First-principles data

Task: estimate the HSE06 result for vacancy-assisted diffusion of substitutional S on Si sites in 4H-SiC (path: the lowest for long-range travel within one plane, charge +1) (remark: a rival form or path lies close; the supercell may bias an open shell's anisotropy; not checked against measurements).
Answer: dE_m/dε for in-plane biaxial strain, (001) plane (ε > 0 in tension) -258 meV/%, min. dE_m/dε over orientations (uniaxial stress ∥ [100], tensile ε > 0) -199 meV/% and max. dE_m/dε over orientations (uniaxial stress ∥ [100], tensile ε > 0) 76 meV/%

Task: estimate the r²SCAN result for Cr_i diffusion in wurtzite BeO (P6_3mc) (path: the lowest for long-range travel, charge 0) (remark: the supercell may bias an open shell's anisotropy; not checked against measurements).
Answer: dE_m/dε for in-plane biaxial strain, (001) plane (ε > 0 in tension) -247 meV/%, min. dE_m/dε over orientations (uniaxial stress ∥ [100], tensile ε > 0) -160 meV/% and max. dE_m/dε over orientations (uniaxial stress ∥ [100], tensile ε > 0) 41 meV/%

Task: estimate the HSE06 result for interstitial vanadium diffusion in rutile SnO2 (P4_2/mnm) (path: the lowest for long-range travel along one line, charge +3) (remark: the supercell may bias an open shell's anisotropy; not checked against measurements).
Answer: dE_m/dε for in-plane biaxial strain, (001) plane (ε > 0 in tension) -53 meV/% and change in migration barrier per unit tensile strain, uniaxial stress along [100] -11 meV/%

Q: What does HSE06 give for Ag_i diffusion in CaF2 (Fm-3m) (path: the lowest for long-range travel, charge 0) (remark: the supercell may bias an open shell's anisotropy; not checked against measurements)?
A: The minimum ∂Em/∂ε_biax over orientations, (001) plane, tensile strain positive is -12 meV/%, the maximum ∂Em/∂ε_biax over orientations, (001) plane, tensile strain positive is -5 meV/%, the min. dE_m/dε over orientations (uniaxial stress ∥ [110], tensile ε > 0) is -44 meV/% and the max. dE_m/dε over orientations (uniaxial stress ∥ [110], tensile ε > 0) is 43 meV/%.

Q: What does r²SCAN give for Ru_i diffusion in zircon (ZrSiO4) (path: the lowest for long-range travel, charge +1) (remark: a change of spin could lower the barrier; a rival form or path lies close; the supercell may bias an open shell's anisotropy; not checked against measurements)?
A: The dE_m/dε for in-plane biaxial strain, (001) plane (ε > 0 in tension) is -104 meV/% and the change in migration barrier per unit tensile strain, uniaxial stress along [100] is -50 meV/%.

Task: estimate the r²SCAN result for interstitial vanadium diffusion in rutile GeO2 (P4_2/mnm) (path: the lowest for long-range travel along one line, charge +3) (remark: the supercell may bias an open shell's anisotropy; not checked against measurements).
Answer: dE_m/dε for in-plane biaxial strain, (001) plane (ε > 0 in tension) -45 meV/% and change in migration barrier per unit tensile strain, uniaxial stress along [100] -12 meV/%

Q: What does r²SCAN give for Cr migration by the interstitial mechanism in HfO2 (Pca21) (path: the lowest for long-range travel along one line, charge 0) (remark: a change of spin could lower the barrier; the supercell may bias an open shell's anisotropy; not checked against measurements)?
A: The dE_m/dε for in-plane biaxial strain, (001) plane (ε > 0 in tension) is -175 meV/% and the change in migration barrier per unit tensile strain, uniaxial stress along [100] is -98 meV/%.

Task: estimate the r²SCAN result for Cr_i diffusion in rhombohedral LaAlO3 (R-3c) (path: the lowest for long-range travel, charge +2) (remark: rough, as the host's stress is far from linear; a rival form or path lies close; the supercell may bias an open shell's anisotropy; not checked against measurements).
Answer: dE_m/dε for in-plane biaxial strain, (001) plane (ε > 0 in tension) -271 meV/%, min. dE_m/dε over orientations (uniaxial stress ∥ [100], tensile ε > 0) -368 meV/% and max. dE_m/dε over orientations (uniaxial stress ∥ [100], tensile ε > 0) 93 meV/%

Q: What does PBEsol give for Ru_i diffusion in cubic Y2O3 (path: the lowest for long-range travel, charge +2) (remark: a change of spin could lower the barrier; the supercell may bias an open shell's anisotropy; not checked against measurements)?
A: The minimum ∂Em/∂ε_biax over orientations, (001) plane, tensile strain positive is -184 meV/%, the maximum ∂Em/∂ε_biax over orientations, (001) plane, tensile strain positive is 108 meV/%, the min. dE_m/dε over orientations (uniaxial stress ∥ [110], tensile ε > 0) is -159 meV/% and the max. dE_m/dε over orientations (uniaxial stress ∥ [110], tensile ε > 0) is 94 meV/%.